HSE06 hybrid DFT predicts that near-interface H interstitial in Si3N4/Si(001) (7.2 Å into the Si from interface 1, bonded to 2 Si at charge +1, bonded to 1 Si at charge -1) (remark: one site in one model; a metastable level; this method missed its lab check) has a thermodynamic charge-state transition energy (+1/0) from the top of the silicon valence band of 0.94 eV, an energy from the +1/0 defect level up to the conduction band minimum of silicon of 0.19 eV, a trap energy E_T − E_V for the +1/0 transition, with respect to the a-Si3N4 valence band of 2.50 eV, a trap level (+1/0) below E_C of a-Si3N4 of 1.95 eV, a thermodynamic charge-state transition energy (0/-1) from the top of the silicon valence band of 0.67 eV and an energy from the 0/-1 defect level up to the conduction band minimum of silicon of 0.46 eV. PBE0-D3(BJ)//ωB97X-D3(BJ) predicts that the gas-phase dissociative electron attachment e⁻ + PH2(OtBu) → PH(OtBu)⁻ + H (remark: not checked against measurements) has a thermodynamic energy threshold E_thr at 0 K of 2.38 eV.